First-principles data

| formula | space group | case | theory | remark | result |
|---|---|---|---|---|---|
| hydroxylated monoclinic ZrO2(-111), with 4.5 bridging OH per nm² | - | reaction O-H* + Ta(NtBu)(NEt2)3 → O-Ta(NtBu)(NEt2)2* + HNEt2 (first ligand exchange), 1.33 nm² cell | r2SCAN+rVV10 | - | Bader charge of the reacting H atom at the transition state 0.58 e; Bader charge of the reacting Ta atom at the transition state 2.59 e; Bader charge of the reacting N atom at the transition state -1.24 e |
| Al0.75Sc0.25N (wurtzite), Hf content 6.25% of cation sites, compensating cation vacancies 2.08% of cation sites | - | (0001) film biaxially strained by 0%, one Al32Sc12Hf3N48 SQS, P reversal in 48 f.u., lowest path found, path unconstrained | r2SCAN | not checked against measurements | switching barrier 56.4 meV per formula unit |
| planar-constrained hexagonal h-Al0.75Sc0.25N with 8.33% of the cations replaced by Zn and 8.33% by Zr | - | cell and ions relaxed to zero stress, single Al28Sc12Zr4Zn4N48 SQS cell | HSE06 on r2SCAN+rVV10 geometries | not checked against measurements | highest filled level relative to the wurtzite phase's (aligned at the anions) 0.63 eV; lowest empty level relative to the wurtzite phase's (aligned at the anions) -0.12 eV |
| amorphous mixed oxide of indium, gallium and zinc in the atomic proportions 1:3:2 | - | O atom (neighbours Ga at 1.81 Å (which has 4 O), Ga at 1.86 Å (4 O), Zn at 1.97 Å (4 O)), quenched, defect-free, sample ID 6, 1 eV broadening applied, energy calibrant: measured ZnO peak | LAK with a full core hole on r2SCAN geometries | such values missed their lab check; a learned potential made the glass | onset of the O K-edge absorption (where the cross-section reaches 0.25 Mb) 532.50 eV; centroid of the O K-edge absorption (over 528 to 548 eV) 538.60 eV; peak energy of the O K-edge absorption (1st of 2 peaks) 535.4 eV; peak energy of the O K-edge absorption (2nd of 2 peaks) 536.8 eV |
| Cl interstitial in an amorphous In-Ga mixed oxide (In:Ga = 2:1 by moles of metal) | - | E_F at the CBM, referenced to ½Cl2 | HSE06 (relaxed in HSE06) | a learned potential made the glass; not checked against measurements | standard deviation over sites of the formation energy (charge -1) 0.31 eV |
| InGaZnO4 in the amorphous phase | - | O atom (of those within 4 Å) whose 1s level changes most at an O vacancy holding one H (charge -1; with two electrons trapped on metals) | r2SCAN ΔSCF | not checked against measurements; a learned potential made the glass; without the cell's charged background, about 0.2 eV higher per unit of positive charge; most sites may ionize in a larger cell; some sites aren't minima in HSE06; some sites include a lasting rearrangement of the glass; most sites are probably less stable than at charge +1 | core-level O 1s binding-energy shift (relative to its element's mean in the defect-free film, mean over 66 sites) -0.38 eV; core-level O 1s binding-energy shift (relative to its element's mean in the defect-free film, lowest of 66 sites) -1.25 eV; core-level O 1s binding-energy shift (relative to its element's mean in the defect-free film, highest of 66 sites) 0.90 eV; core-level O 1s binding-energy shift (relative to its element's mean in the defect-free film, mean over the 6 sites where it's bonded to 2 Ga and 1 Zn) -0.21 eV; core-level O 1s binding-energy shift (relative to its element's mean in the defect-free film, mean over the 5 sites where it's bonded to 1 Ga and 2 Zn) -0.60 eV; core-level O 1s binding-energy shift (relative to its element's mean in the defect-free film, mean over the 9 sites where it's bonded to 2 In and 1 Ga) -0.28 eV |
| B on Si's site with added H near the HfO2/SiO2/Si0.75Ge0.25(001) interface, with Si0.75Ge0.25 strained to Si | - | d = 0.0 Å into Si0.75Ge0.25, measured from interface 1 (SiO2 on the upper (001) face of Si0.75Ge0.25) | r2SCAN | one site in one model; this method missed its lab check | Si-H bond length (charge state 0) 1.488 Å; harmonic Si-H stretch wavenumber (charge state 0) 2157 cm-1; anharmonic Si-H stretch wavenumber (charge state 0) 2078 cm-1; harmonic Si-D stretch wavenumber (charge state 0) 1552 cm-1; anharmonic Si-D stretch wavenumber (charge state 0) 1511 cm-1 |
| cubic Nb3Al | Pm-3n | substrate-free layer, 0.72 nm thick, parallel to the (100) plane, 5 atomic planes, Al/Nb termination top and bottom, 300 K, I ∥ less conductive in-plane <100> axis | r2SCAN | not checked against measurements; magnetic here, unlike the bulk, perhaps spuriously; functionals differ widely on its moments | ballistic conductance per width (Fermi level shifted by -0.2 eV) 5.75 G₀/nm; ballistic conductance per width (Fermi level shifted by -0.1 eV) 5.94 G₀/nm; ballistic conductance per width (Fermi level shifted by +0.1 eV) 3.30 G₀/nm; ballistic conductance per width (Fermi level shifted by +0.2 eV) 3.47 G₀/nm |
| wurtzite GaN | P63mc | complex formed by Sc substituting for Ga and Sc substituting for Ga, charge 0, atom: Sc with 4 N at 2.05 to 2.07 Å, part of the defect | r2SCAN | - | Bader charge of Sc (ground state) 1.86 e |
| vapor-phase conversion of WO2Cl2 and In(CH3)3 into WO2(CH3)Cl and In(CH3)2Cl by exchange of ligands | - | - | ωB97X-D3(BJ) | - | W-Cl distance (reacting bond in the first reactant) 2.25 Å; W-Cl Mayer bond order (reacting bond in the first reactant) 1.09; Hirshfeld charge on the W in the first reactant 0.78 e; In-C distance (reacting bond in the second reactant) 2.15 Å; In-C Mayer bond order (reacting bond in the second reactant) 1.03; Hirshfeld charge on the In in the second reactant 0.60 e |
| amorphous HfO2 with 6.7 F atoms/nm² | - | surface Hf atom (bonded to 3 O and 3 F, and to O of the adsorbate; 2.7 Å below the adsorbate-free surface's top heavy atom) beside intact adsorbed EtOH, 0.84 nm⁻² coverage | PBEsol ΔSCF on r2SCAN+rVV10 geometries | its lab check passed, but had no case like this; one small patch, and a learned potential made the glass; the surface is metastable, as it has a lower form; a bond of the surface opens; less sure for a transition metal in a compound | core-level Hf 4f7/2 binding-energy shift (relative to the substrate's own line) 0.63 eV |
| α-cristobalite SiO2(101) surface with 4.9 single silanol groups per nm² | - | Cl atom (in C2H3Cl2HfO2; bonded to Hf; one of 2 alike) of the adsorbed product of the step O-HfCl3* + AcOH → O-HfCl2(OAc)* + HCl (earlier: HfCl4 binds at O-H and loses Cl as HCl), 0.61 nm⁻² coverage | PBEsol ΔSCF on r2SCAN+rVV10 geometries | its lab check passed, but had no case like this; the product may have lower forms | core-level Cl 2p3/2 binding energy (from the vacuum level of the adsorbate-free surface, calibrated to one measured line) 204.77 eV |
| single Bi adatom on the Ta(110) surface | - | - | PBEsol | the same calculation in r2SCAN+rVV10 missed its lab check on metal adatoms | adsorption energy from the free atom (negative if bound) -4.495 eV |
| amorphous gallium zinc oxide with an atomic Ga:Zn ratio of 2:1 | - | Zn atom (bonded to 4 O; 3.63 Å from the defect) at an O vacancy (charge 0; the missing O was bonded to 3 Ga; nearest metals Ga at 1.6 Å, Ga at 1.7 Å, Zn at 3.4 Å, Zn at 3.4 Å and Ga at 3.5 Å) | HSE06 on r2SCAN geometries | such values missed their lab check; a learned potential made the glass; includes a lasting rearrangement of the glass | quadrupole coupling C_Q of ⁶⁷Zn 19.2 MHz |
| cyclo[C(CH3)CH(O)CHCCH]* on Ir(100) | - | - | RPBE//rev-vdW-DF2 | the same calculation in rev-vdW-DF2 missed its lab check | formation energy (against CH4(g), H2O(g) and H2(g)) 7.93 eV |
| a Si dangling bond (backed by two Si and one O) near the interface of Al-doped HfO2/SiO2 on Si(001) | - | 0.4 Å into the Si from interface 4, the lower (001) face of Si against SiO2, total charge 0, reaction: Si• + H2 → Si-H + H | r2SCAN + transition-state theory with a kT/h prefactor | one path at one site in one model; the released atom ends up bonded, not free; an end point may not be fully relaxed; more than one step, with one saddle converged; the same calculation in HSE06 missed its lab check | log10 of the zero-point-corrected reverse rate per second (at 125 °C) 4.0; log10 of the zero-point-corrected reverse rate per second (at 400 °C) 7.9 |
| zinc-blende GaSb | F-43m | O on Sb's site, charge -1, O relaxed off the site | PBEsol | from a small supercell, whose images affect the defect strongly; the host's gap nearly or wholly closes in this functional; sensitive to a small gap between the defect's levels | on-site force constant of O (softest direction) 1.8 eV/Å²; on-site force constant of O (intermediate direction) 10.0 eV/Å²; on-site force constant of O (stiffest direction) 12.4 eV/Å² |
| alpha-Al2O3 | R-3c | Ru on Al's site, charge +1, spin 1, about C1 symmetry, nucleus: Ru with 6 O at 1.93 to 1.99 Å, part of the defect and with the most spin | HSE06 | not checked against measurements | quadrupole coupling eQVzz/h of ¹⁰¹Ru 244 MHz; field-gradient asymmetry η 0.11 |
| Pca2₁ Hf0.75Zr0.25O2 with 6.25% Si on the cation sites | - | no applied stress, one quasirandom Hf23Zr7Si2O64 supercell, single-domain homogeneous reversal by way of the T phase (P4_2/nmc) | r2SCAN | the same calculation in r2SCAN+rVV10 missed its lab check; the tetragonal structure is distorted; real films switch at far lower fields | intrinsic coercive field from the path's steepest slope (forward) 37.4 MV/cm; intrinsic coercive field from the path's steepest slope (backward) 13.5 MV/cm |
| bixbyite In2O3 | - | complex formed by a missing In atom and Ga substituting for In, ground-state structure at each charge state q | HSE06 | not checked against measurements | change in formation energy at a hydrostatic volume change of -1.5% (charge -1, Fermi level at the valence band top) -137 meV; change in formation energy at -2% biaxial strain in the (001) plane in the most favourable orientation (charge -1, Fermi level at the valence band top) -431 meV; change in formation energy at +2% biaxial strain in the (001) plane in the most favourable orientation (charge -1, Fermi level at the valence band top) -29 meV; change in formation energy at -1% strain under uniaxial stress along [110] in the most favourable orientation (charge -1, Fermi level at the valence band top) -119 meV; change in formation energy at +1% strain under uniaxial stress along [110] in the most favourable orientation (charge -1, Fermi level at the valence band top) -8 meV |
| wurtzite-type AlN with gallium substituted on 4.17% and lutetium on 4.17% of the cation sites | - | stress-free, single Al44Ga2Lu2N48 special quasirandom structure, lowest-barrier path found without constraints for polarization reversal in 48 formula units | HSE06 on r2SCAN+rVV10 geometries | - | calculated band gap (at the transition state) 4.82 eV |
| TaAs | I41md | free-standing 1.17 nm thick (001) film, 8 atomic layers, unlike faces with the top one Ta-terminated, with 8.4 N atoms/nm² adsorbed in an ordered layer on the top face, 300 K, current along the more conductive in-plane <100> axis | PBEsol + non-self-consistent spin-orbit coupling on rescaled r2SCAN geometries | not checked against measurements | ballistic conductance per width (Fermi level shifted by -0.2 eV) 7.14 G₀/nm; ballistic conductance per width (Fermi level shifted by -0.1 eV) 6.74 G₀/nm; ballistic conductance per width (Fermi level shifted by +0.1 eV) 4.10 G₀/nm; ballistic conductance per width (Fermi level shifted by +0.2 eV) 3.63 G₀/nm |
| diamond cubic Si | Fd-3m | complex formed by a C interstitial defect and substitutional Sb, net magnetization 0 μB (q = +1), 1 μB (q = 0) | HISS | such barriers missed their lab check, and real ones can be far lower | Marcus capture barrier (hole capture at charge 0) 0.84 eV |
| Ge(100) 2×1 with both atoms of every dimer bearing one I | - | etch step (*Ge)2(*GeI)GeI + H2O(g) → (*Ge)2GeI(OH) + *GeHI (H2O breaking the Ge-Ge dimer bond), cell area 1.28 nm² | rev-vdW-DF2//r2SCAN+rVV10 | not checked against measurements | adsorption energy before reaction (negative if bound) -0.15 eV; reaction energy (from the separated reactants to the product) 1.13 eV |